Calculated properties

When substitutional phosphorus on the bismuth site in Bi2Au3Rb2Fr (space group R-3m) (1 out of 8) is calculated with r2SCAN, the substitution energy is -0.44 eV.